| formula | space group | case | theory | remark | result |
|---|---|---|---|---|---|
| GaAl7N8 | Fmm2 | neutral Al vacancy (site 3 of 4), 48-atom cell, from the pure elements | r2SCAN | - | defect formation energy 8.8 eV |
| La2In2Zn2TeSe5 | Pm | - | MACE-MPA-0 (machine-learned potential) | - | K_0 19 GPa |
| MgCdZnS3 | P63mc | (10-10) surface, 3.4 Å film | r2SCAN | - | surface formation energy 0.6 J m⁻² |
| Ag4BiSb | F-43m | bismuth-site germanium (Ge_Bi), substitution level 1/4 | PET-OMat-S (machine-learned potential) | - | energy of substitution 0.5 eV |
| InGa2Sb3 | Cmc21 | (110) facet, film thickness 8.6 Å | HISS+SOC | - | ionization potential (IP) 5.1 eV |
| InBr2 | Pnna | (001) facet, film thickness 5.2 Å | HSE06 | - | surface formation energy 0.0 J m⁻² |
| Rb2Hg2SnI4 | I4/mmm | (101) facet, film thickness 6.3 Å | PBEsol | - | electron affinity (EA) 3.6 eV |
| ScTaPd6 | P4/mmm | - | PBEsol | - | calculated band gap 0.0 eV |
| perovskite YGaO3 | - | oxygen-site sulfur (S_O) (4-fold site), substitution level 1/24 | SevenNet-l3i5 (machine-learned potential) | - | energy of substitution 3.9 eV |
| BiTeS | C2/m | (010) facet, film thickness 4.3 Å | HSE06 | - | calculated direct band gap 0.851 eV |
| MgZn3Se3Te | P3m1 | neutral interstitial magnesium (Mg_i), 32-atom supercell | optB88-vdW | - | calculated largest gap near E_F 0.365 eV; calculated electronic gap between occupied and empty levels 0.365 eV |
| Nb3B2 | P4/mbm | (101) facet, film thickness 8.7 Å | HSE06 | - | N(E) within ~0.2 eV of E_F 0.395 states/eV per atom |
| Sc3In2GaN6 | P-3m1 | - | PBEsol0 | - | calculated largest gap near E_F 2.322 eV; calculated electronic gap between occupied and empty levels 2.322 eV |
| Gd3Cu3Sb4 | I-43d | antimony-site silicon (Si_Sb), substitution level 1/16 | PBEsol | - | energy of substitution 1.0 eV |
| CuIn2AsS2 | I-4m2 | (100) facet, film thickness 6.1 Å | r²SCAN+D3(BJ) | doubtful | work function Φ 4.5 eV |
| ZrTaNb9 | Cm | - | MACE-MPA-0 (machine-learned potential) | - | formation energy per atom 0.0 eV atom⁻¹ |
| Pd2NiTe6 | P-31m | (10-10) facet, film thickness 11.9 Å | SOGGA | doubtful | N(E) within ~0.2 eV of E_F 0.510 states/eV per atom |
| beta-cristobalite-type GeO2 | I-42d | (110) facet, film thickness 5.4 Å | PBE0@PBE | - | ionization potential (IP) 9.8 eV |
| Ba2La2SiGe3 | Cm | - | HSE06 | - | calculated band gap 0.0 eV |
| Zr3ZnO | Cmcm | (110) surface, 12.9 Å film | SevenNet-0 (machine-learned potential) | - | surface formation energy 1.0 J m⁻² |
| CdZnTe2 | C2 | - | r2SCAN | - | lattice parameter a 6.323 Å; length of lattice vector b 19.07 Å; unit cell dimension c 6.326 Å |
| Mg5S4Se | I4/mmm | (100) facet, film thickness 3.7 Å | rSCAN | - | calculated band gap 2.2 eV |
| Ni12AlAgCu2 | P-1 | - | EAM (force field) | - | mean atomic volume 12 Å³ per atom |
| Ti2TaNbC3 | R3m | (11-20) surface, 4.6 Å film | r²SCAN+SOC | - | calculated band gap 0.0 eV |
| YAuSi | P-6m2 | neutral silicon monovacancy (V_Si), vs. pure elements, 36 atoms/cell | HSE06 | doubtful: it includes the strain energy of another functional's geometry | defect formation energy 1.9 eV |
| VSnS4 | Pmn21 | two-dimensional structure, 1L nanosheet | r²SCAN+rVV10 | - | cleavage energy 0.3 J m⁻² |
| RuPt4Pd | P4/mmm | - | PBEsol | - | K_0 282 GPa |
| Hg3ZnSe2Te2 | R3m | (11-20) facet, film thickness 11.0 Å | GAM | - | ionization potential (IP) 5.0 eV |
| LaIrAs2 | - | thin (11-20)-oriented layer, roughly 10 angstroms thick, using the ordered phase's crystallographic axes, outermost lanthanum atoms replaced by praseodymium | PBEsol | - | N(E) within ~0.2 eV of E_F 1.132 states/eV per atom; degree of spin polarisation around E_F 57.78 %; largest atomic spin magnetic moment 2.211 μ_B |
| La2Pd5Pt7Sb2 | Fmm2 | - | rSCAN | - | calculated band gap 0.0 eV |
| W2RuCuAl4 | Pmm2 | Zn substituting for Al (next to 6 Al, 2 Cu and 4 W), 1 in 16 | r²SCAN+SOC | doubtful: the cells may differ in a second way, such as a distortion that only some of them made, so their differences needn't come from the stated change | N(E) within ~0.4 eV of E_F 0.489 states/eV per atom |
| KHS | Cmcm | sulfur-site antimony (Sb_S), substitution level 1/8 | PET-OMat-S+D3(BJ) (machine-learned potential) | doubtful: it relaxed to a cell whose proportions differ from the given one's by over 8% | energy of substitution 3.3 eV |